| compound | symmetry | method | states at the Fermi level [per eV per atom] |
|---|---|---|---|
| Hf2NiRu | P4/mmm | r2SCAN meta-GGA | 0.56 |
| Y2MgPd5Zn2 | P4/mbm, No. 127 | r2SCAN meta-GGA | 0.44 |
| Y4PtAl | F-43m | r2SCAN meta-GGA | 0.92 |
| Sc2InGe | P21/m, No. 11 | r2SCAN meta-GGA | 0.67 |
| CrPN3 | Amm2 | r2SCAN meta-GGA | 0.22 |
| CaZn2Sn2 | C2/m | r2SCAN meta-GGA | 0.085 |
| CoNi3Cu2 | P-3m1, No. 164 | r2SCAN meta-GGA | 0.95 |
| Sc3AgGa5 | P-62m, No. 189 | r2SCAN meta-GGA | 0.45 |
| Y3RhPtIn3Ge | P-6, No. 174 | r2SCAN meta-GGA | 0.44 |
| Sm4Pd4Si3 | C2/c | r2SCAN meta-GGA | 0.50 |
| La5YBi6 | C2/m | r²SCAN+rVV10 | 0.089 |
| Sr2Ag4In3 | Cmce, No. 64 | r2SCAN meta-GGA | 0.40 |